Task: estimate the r2SCAN meta-GGA result for CsRbCd2Bi2 (No. 99).
Answer: elastic stiffness c33 22.43 GPa, elastic stiffness c44 4.90 GPa, Hill-averaged Poisson ratio 0.292, v_L (polycrystal) 2.136 km/s, polycrystalline transverse sound velocity 1.157 km/s and θ_D^el 114.2 K

Q: What does r2SCAN meta-GGA give for Ba2CuSi2O7 (No. 113) (at 4 GPa)?
A: The largest local magnetic moment (spin contribution) is 0.700 μB.

Q: What does PET-MAD-S 1.6 (machine-learned potential) give for Mg2AgF5 (No. 63)?
A: The min. optical phonon freq. at Γ (imag. as negative) is 62.07 cm-1.

Task: estimate the r2SCAN meta-GGA result for W4IrRhAl6 (No. 164) (lattice parameters set to Nb4IrRhAl6 values).
Answer: nearest-neighbor distance averaged over all atoms 2.574 Å and mean W-site bond distance (CN = 16) 3.010 Å

Q: What does vdW-DF3-opt1 give for MgZnC (P-43m)?
A: The m_e* is 0.25 m_0.

Task: estimate the r2SCAN meta-GGA result for Pr2CoCrO6 (No. 148) (remark: doubtful: the cell isn't fully relaxed).
Answer: mean density of states in a window of roughly ±0.2 eV centred on E_F 1.507 states/eV per atom, spin polarization ratio near the Fermi energy 41.04 % and largest local magnetic moment (spin contribution) 2.781 μB

Q: What does AM05 give for RbTe3 (No. 12) (remark: doubtful: it includes the strain energy of another functional's geometry)?
A: The formation energy is -0.4 eV/atom.

Q: What does r2SCAN meta-GGA give for Ni3Sb2 (No. 72) (biaxially strained by +1% in the (001) plane)?
A: The cell length a is 6.188 Å, the cell length b is 10.50 Å, the lattice constant c is 4.896 Å, the ρ_calc is 8.759 g/cm³, the nearest-neighbor distance averaged over all atoms is 2.501 Å and the shortest bond length from Ni to its first coordination sphere is 2.448 Å.